First-principles data

TiN(111) + 1 ML O (next-layer N sites) + 1/3 ML H (on O), dicarbonyl(cyclopentadienyl)cobalt adsorbed, 10 Pa gas pressure, 0.93 nm² cell
functional: transition-state theory on rev-vdW-DF2//r2SCAN+rVV10
remark: not checked against measurements
log10 of the equilibrium fractional coverage by the intact molecule at 250 °C, ignoring reactions: -6.5

pristine (110) surface of NiAl, reaction MoO2Cl2 → MoOCl2* + O* at a full inhibitor layer of aniline (bound by aniline → C6H6N* + ½ H2; 4.3 per nm²), 10 Pa gas pressure, 0.92 nm² cell
functional: transition-state theory on r2SCAN+rVV10
remark: not checked against measurements; from a constrained structure, not a true saddle; the inhibitors move aside, over an unknown barrier; the top may be a constrained point on the way into the layer; with estimated vibrations
Arrhenius activation energy for reaction from the adsorbed state (400 °C): 1.12 eV
log10 of the pre-exponential factor for the reaction from the adsorbed state in s⁻¹ at 400 °C: 12.2
log10 of the surface reaction rate constant relative to the adsorbed state, k in s⁻¹, T = 400 °C: 3.8
log10 of the rate constant of the reverse reaction in s⁻¹ at 400 °C: -4.4
log10 of the reactive sticking probability at 400 °C: -10.9

(0001)-oriented hexagonal La2O3 with a hydroxyl-terminated surface carrying 10.0 OH sites per nm², reaction O-H* + Ru(EtCp)2 → O-Ru(EtCp)* + EtCpH (Ru(EtCp)2 = bis(ethylcyclopentadienyl)ruthenium) at a full inhibitor layer of aniline (bound by aniline + OH* → C6H6N* + H2O; 3.3 per nm²), less one molecule per cell,, 10 Pa gas pressure, 1.20 nm² cell
functional: transition-state theory on optB88-vdW//r2SCAN+rVV10
remark: not checked against measurements; other bonds change too; the slab has a lower form; the surface has many forms, and lower ones may exist; with estimated vibrations
base-10 logarithm of the per-site net rate in s⁻¹ at 150 °C, assuming no competing reactions: -18.4
base-10 logarithm of the per-site net rate in s⁻¹ at 250 °C, assuming no competing reactions: -15.2
base-10 logarithm of the per-site net rate in s⁻¹ at 350 °C, assuming no competing reactions: -13.0

Ru(0001), with a full layer of H in fcc hollows, reaction Ru(tmm)(CO)3 → Ru(tmm)(CO)2* + CO* (Ru(tmm)(CO)3 = tricarbonyl(trimethylenemethane)ruthenium), 1.01 nm² cell, gas at 10 Pa
functional: transition-state theory on rev-vdW-DF2//r2SCAN+rVV10
remark: this method missed its lab check on sticking probabilities; another reaction may be faster; the product can fall back, so it assumes a further step that takes 1 s
base-10 logarithm of the per-site net rate in s⁻¹ at 150 °C, assuming no competing reactions: -13.7
base-10 logarithm of the per-site net rate in s⁻¹ at 250 °C, assuming no competing reactions: -13.6
base-10 logarithm of the per-site net rate in s⁻¹ at 350 °C, assuming no competing reactions: -13.6
base-10 logarithm of the per-site net rate in s⁻¹ at 450 °C, assuming no competing reactions: -13.6

(110) face of tungsten with a half monolayer of atomic oxygen adsorbed in threefold hollow positions (2×1 periodicity), tetrakis(dimethylamido)hafnium adsorbed on a full inhibitor layer of aniline (bound by aniline → C6H6N* + ½ H2; 3.5 per nm²), in-plane cell area 1.70 nm²
functional: r2SCAN+rVV10
remark: not checked against measurements
molecular E_ads, negative for exothermic adsorption: -0.66 eV

a-Al2O3 with a surface OH coverage of 7.2 per nm², reaction O-[C6H12BO2]* + MoO2Cl2 → O-MoO2Cl* + [C6H12BO2]Cl at a full inhibitor layer of pinacolborane (bound by HBpin + H* → BC6H12O2* + H2; 2.7 per nm²), 10 Pa gas pressure, 1.11 nm² cell
functional: transition-state theory on optB88-vdW//r2SCAN+rVV10
remark: not checked against measurements; an unconfirmed saddle; one patch of a glass that a learned potential made; the slab has a lower form; with estimated vibrations
base-10 logarithm of the per-site net rate in s⁻¹ at 250 °C, assuming no competing reactions: -2.7
base-10 logarithm of the per-site net rate in s⁻¹ at 400 °C, assuming no competing reactions: -2.4
base-10 logarithm of the per-site net rate in s⁻¹ at 550 °C, assuming no competing reactions: -2.1

bare cubic TaN(100), distorted versus amorphous SiO2 with 4.1 OH per nm², initial uptake of MoOCl4 with no inhibitor, precursor at 10 Pa
functional: transition-state theory on r2SCAN+rVV10 (no better than guessing on published processes)
remark: this method missed its lab check on sticking probabilities; first steps on ideal surfaces, not a film's selectivity; one patch of a glass that a learned potential made; the slab has a lower form; this approach missed its lab check on selectivity; uptake on TaN(100) may be too high
log₁₀(r(TaN(100))/r(SiO2)), T = 250 °C: 1.2
log₁₀(r(TaN(100))/r(SiO2)), T = 400 °C: 1.8
log₁₀(r(TaN(100))/r(SiO2)), T = 550 °C: 2.3

clean C54-TiSi2(001) surface, reaction Hf(NMe2)4 → C8H23HfN4* + H* (by C-H scission; Hf(NMe2)4 = tetrakis(dimethylamido)hafnium) at a full inhibitor layer of butylphosphonic acid (bound by BuPO3H2 → PC4H10O3* + H*; 3.8 per nm²), 10 Pa gas pressure, 1.57 nm² cell
functional: transition-state theory on optB88-vdW//r2SCAN+rVV10
remark: not checked against measurements; an unconfirmed saddle; assumes that the H is carried off; the slab has a lower form; with estimated vibrations
base-10 logarithm of the per-site net rate in s⁻¹ at 150 °C, assuming no competing reactions: -12.2
base-10 logarithm of the per-site net rate in s⁻¹ at 250 °C, assuming no competing reactions: -11.3
base-10 logarithm of the per-site net rate in s⁻¹ at 350 °C, assuming no competing reactions: -10.6

Cu2O(100) with 5.6 bridging OH per nm² (a model of copper's native oxide), carrying the product of O-H* + Ru(dmpd)2 → O-Ru(dmpd)* + Hdmpd, reaction Ru(dmpd)* + H2 → RuH(dmpd)* + H* (with that H on an atom that held the fragment), in-plane cell area 1.43 nm²
functional: HSE06-D3(BJ)//r2SCAN+rVV10
remark: not checked against measurements; the precursor's own reaction is doubtful; the reference surface relaxed to a lower form
adsorbed-product state energy with respect to the isolated reactants (with annealing of the surface): -0.50 eV

a-HfO2 with a surface OH coverage of 6.7 per nm², reaction O-[C4H12NSi]* + Hf(NO3)4 → O-Hf(NO3)3* + [C4H12NSi]NO3 at a full inhibitor layer of bis(dimethylamino)dimethylsilane (bound by SiMe2(NMe2)2 + H* → SiC4H12N* + C2H7N; 1.7 per nm²), 10 Pa gas pressure, 1.19 nm² cell
functional: transition-state theory on rev-vdW-DF2//r2SCAN+rVV10
remark: not checked against measurements; an unconfirmed saddle; one patch of a glass that a learned potential made; with estimated vibrations
base-10 logarithm of the per-site net rate in s⁻¹ at 150 °C, assuming no competing reactions: -21.9
base-10 logarithm of the per-site net rate in s⁻¹ at 250 °C, assuming no competing reactions: -18.5
base-10 logarithm of the per-site net rate in s⁻¹ at 350 °C, assuming no competing reactions: -16.1

wurtzite CoO(0001) with 5.7 bridging OH per nm² (a model of cobalt's native oxide), carrying the product of Ru(dmbd)(CO)3 → Ru(dmbd)(CO)2* + CO, reaction Ru(dmbd)(CO)2* + H2 → RuH(CO)2(dmbd·H)*, 10 Pa gas pressure, 1.40 nm² cell
functional: transition-state theory on HSE06-D3(BJ)//r2SCAN+rVV10
remark: not checked against measurements; the product can fall back, so it assumes a further step that takes 1 s
base-10 logarithm of the per-site net rate in s⁻¹ at 150 °C, assuming no competing reactions: -12.3
base-10 logarithm of the per-site net rate in s⁻¹ at 250 °C, assuming no competing reactions: -9.6
base-10 logarithm of the per-site net rate in s⁻¹ at 350 °C, assuming no competing reactions: -9.1
base-10 logarithm of the per-site net rate in s⁻¹ at 450 °C, assuming no competing reactions: -9.2

a-SiO2 with a surface OH coverage of 4.1 per nm², reaction O-H* + MoO2Cl2 → O-MoO2Cl* + HCl at a full inhibitor layer of benzoic acid (bound by PhCOOH + OH* → C7H5O2* + H2O; 3.4 per nm²), less one molecule per cell,, 10 Pa gas pressure, 1.45 nm² cell
functional: transition-state theory on HSE06-D3(BJ)//r2SCAN+rVV10
remark: not checked against measurements; one patch of a glass that a learned potential made; the slab has a lower form; with estimated vibrations
Arrhenius activation energy for reaction from the adsorbed state (400 °C): 1.14 eV

hydroxylated monoclinic ZrO2(-111), with 4.5 bridging OH per nm², carrying the product of Ru(C6H6)(chd) → Ru(C6H6)* + chd, reaction Ru(C6H6)* + H2 → RuH(C6H6·H)*, 1.33 nm² cell
functional: ωB97M-V//r2SCAN+rVV10
remark: not checked against measurements; a lower path may exist
activation barrier from the adsorbed state: 0.54 eV
saddle-point energy relative to the isolated reactants: 0.35 eV

H-terminated Ge(100)-(2×1), one H per surface dimer atom, SiCl4 adsorbed, in-plane cell area 1.28 nm²
functional: transition-state theory on optB88-vdW//r2SCAN+rVV10
remark: not checked against measurements
common logarithm of k_des in s⁻¹ for the molecularly adsorbed species leaving intact at 150 °C: 11.9
common logarithm of k_des in s⁻¹ for the molecularly adsorbed species leaving intact at 250 °C: 12.6
common logarithm of k_des in s⁻¹ for the molecularly adsorbed species leaving intact at 350 °C: 13.1

clean Cu(111) surface, reaction [C4H9O3P]H* + HfI4 → [C4H9O3P]HfI3* + HI at a full inhibitor layer of butylphosphonic acid (bound by BuPO3H2 → PC4H10O3* + ½ H2; 5.4 per nm²), 10 Pa gas pressure, 1.48 nm² cell
functional: transition-state theory on rev-vdW-DF2//r2SCAN+rVV10
remark: not checked against measurements; from a constrained structure, not a true saddle; with estimated vibrations
log10 of the surface reaction rate constant relative to the adsorbed state, k in s⁻¹, T = 250 °C: -24.4

a-Si2N2O with mixed termination (1.7 NH2 + 3.4 OH + 3.4 NH per nm²), reaction N-H* + Hf(MeCp)2Me(OMe) → N-Hf(MeCp)2Me* + MeOH (Hf(MeCp)2Me(OMe) = methoxo(methyl)bis(methylcyclopentadienyl)hafnium), in-plane cell area 1.18 nm²
functional: r2SCAN+rVV10
remark: one patch of a glass that a learned potential made; the slab has a lower form
Bader partial charge on the reacting N atom in the transition-state structure: -1.73 e
Bader partial charge on the reacting H atom in the transition-state structure: 0.57 e
Bader partial charge on the reacting Hf atom in the transition-state structure: 2.25 e
Bader partial charge on the reacting O atom in the transition-state structure: -1.22 e

amorphous Si3N4 with 4.3 NH2 and 4.3 NH per nm², tricarbonyl(trimethylenemethane)ruthenium adsorbed on a full inhibitor layer of 1,2-ethanedithiol (bound by ethanedithiol + NH2* → C2H5S2* + NH3; 3.4 per nm²), 1.16 nm² cell
functional: HSE06-D3(BJ)//r2SCAN+rVV10
remark: not checked against measurements; one patch of a glass that a learned potential made; the reference layer relaxed to a lower form; the slab has a lower form
molecular E_ads, negative for exothermic adsorption: -0.57 eV

a-Ta2O5 with a surface OH coverage of 4.7 per nm², reaction MoCl5 → MoCl4* + Cl* at a full inhibitor layer of butanethiol (bound by BuSH + OH* → C4H9S* + H2O; 3.1 per nm²), less one molecule per cell,, 10 Pa gas pressure, 1.27 nm² cell
functional: transition-state theory on HSE06-D3(BJ)//r2SCAN+rVV10
remark: not checked against measurements; from a constrained structure, not a true saddle; in the adsorbed product the ligand only bridges to the surface; no saddle was found; one patch of a glass that a learned potential made; other bonds change too; the inhibitors move aside, over an unknown barrier; the product can fall back, so it assumes a further step that takes 1 s; the slab has a lower form; with estimated vibrations
base-10 logarithm of the per-site net rate in s⁻¹ at 400 °C, assuming no competing reactions: 3.4
base-10 logarithm of the per-site net rate in s⁻¹ at 550 °C, assuming no competing reactions: 0.4

clean Mo(110) surface, inhibitor layer of pinacolborane (bound by HBpin → BC6H12O2* + ½ H2), in-plane cell area 1.54 nm²
functional: rev-vdW-DF2//r2SCAN+rVV10
remark: r2SCAN+rVV10 missed its lab check on layers' densities and losses
saturation coverage, until sites run out or further molecules gain over 1.5 eV less than the first: 2.6 molecules per nm²

clean Pt(111) surface, reaction Hf(NMe2)4 → Hf(NMe2)3* + NMe2* (Hf(NMe2)4 = tetrakis(dimethylamido)hafnium) at a full inhibitor layer of butanal (bound by butanal → C4H7O* + ½ H2; 5.4 per nm²), less one molecule per cell,, 10 Pa gas pressure, 1.67 nm² cell
functional: transition-state theory on r2SCAN+rVV10
remark: not checked against measurements; from a constrained structure, not a true saddle; the final products' energy is unknown; the reference layer relaxed to a lower form; with estimated vibrations
base-10 logarithm of the per-site net rate in s⁻¹ at 150 °C, assuming no competing reactions: -25.3
base-10 logarithm of the per-site net rate in s⁻¹ at 250 °C, assuming no competing reactions: -21.9
base-10 logarithm of the per-site net rate in s⁻¹ at 350 °C, assuming no competing reactions: -19.5

AlN(0001), with NH2 on three in four of the top Al atoms and NH3 on the rest, carrying the product of Ru(PhEt)(Et-chd) → Ru(PhEt)* + Et-chd, H2 adsorbed, in-plane cell area 1.00 nm²
functional: r2SCAN+rVV10
remark: includes a rearrangement of the surface; the polar slab has an unscreened field; the precursor's own reaction is doubtful
closest approach of the molecule's H to any surface C atom: 2.94 angstrom
net Bader charge on the adsorbed molecule: -0.01 e

hydroxylated rutile SnO2 (110) slab with 4.7 terminal OH/nm² and 4.7 bridging OH/nm², reaction O-H* + Ru(tmm)(CO)3 → O-Ru(CO)3(tmm·H)* (Ru(tmm)(CO)3 = tricarbonyl(trimethylenemethane)ruthenium) at a full inhibitor layer of (dimethylamino)trimethylsilane (bound by SiMe3(NMe2) + H* → SiC3H9* + C2H7N; 2.3 per nm²), less one molecule per cell,, 10 Pa gas pressure, 1.29 nm² cell
functional: transition-state theory on HSE06-D3(BJ)//r2SCAN+rVV10
remark: not checked against measurements; sensitive to the slab's thickness; the product can fall back, so it assumes a further step that takes 1 s; with estimated vibrations
base-10 logarithm of the per-site net rate in s⁻¹ at 150 °C, assuming no competing reactions: -8.9
base-10 logarithm of the per-site net rate in s⁻¹ at 250 °C, assuming no competing reactions: -9.4
base-10 logarithm of the per-site net rate in s⁻¹ at 350 °C, assuming no competing reactions: -10.1

clean Ir(111) surface, reaction [C5H14NSi]* + Hf(NMe2)4 → NMe2* + [C5H14NSi]Hf(NMe2)3* (Hf(NMe2)4 = tetrakis(dimethylamido)hafnium) at a full inhibitor layer of (dimethylamino)trimethylsilane (bound by SiMe3(NMe2) → SiC5H14N* + ½ H2; 1.9 per nm²), in-plane cell area 1.59 nm²
functional: r2SCAN+rVV10
remark: not checked against measurements
saddle-point energy relative to the isolated reactants: 1.18 eV
activation barrier from the adsorbed state: 2.07 eV
energy of the adsorbed products relative to the separated reactants: 0.62 eV

W(110) + ½ ML O (3-fold, 2×1) vs. amorphous SiO2, 4.1 OH/nm², initial uptake of bis(cyclopentadienyl)ruthenium with no inhibitor, 10 Pa precursor partial pressure
functional: transition-state theory on rev-vdW-DF2//r2SCAN+rVV10 (no better than guessing on published processes)
remark: this method missed its lab check on sticking probabilities; first steps on ideal surfaces, not a film's selectivity; one patch of a glass that a learned potential made; the limits are for a further step that takes 1 s or no time; the slab has a lower form; this approach missed its lab check on selectivity; uptake on O-covered W may be too high
lower limit of log10 of the uptake rate on O-covered W over that on SiO2 at 150 °C: 13.9
upper-bound estimate of lg[R(O-covered W)/R(SiO2)], T = 150 °C: 15.0